Q: What does r²SCAN give for CaRu2C2 (I4/mmm)?
A: The lattice constant a is 3.789 Å and the lattice constant c is 9.919 Å.

Task: estimate the r²SCAN result for C at the As position (C_As) (site 3 of 4) in Al3Ga4As4Sb3 (P1, triclinic) (1 in 8).
Answer: lattice constant a 4.037 Å, lattice constant b 9.220 Å, lattice constant c 10.11 Å, mean distance from the doped site to its 4 nearest neighbours 2.040 Å and change in volume per atom -4.476 %

Task: estimate the HSE06 result for Co substituting for Cu in Cu2Al2SSe3 (C2) (12.5% Co).
Answer: lattice constant a 12.17 Å, lattice constant b 5.582 Å, lattice constant c 5.555 Å, mean distance from the doped site to its 4 nearest neighbours 2.431 Å and change in volume per atom 0.105 %

Task: estimate the r²SCAN result for GaRh2Mn (Fm-3m, cubic).
Answer: lattice constant a 6.021 Å, density 10.05 g/cm³, mean distance to the nearest neighbour 2.607 Å and shortest distance between two atoms 2.607 Å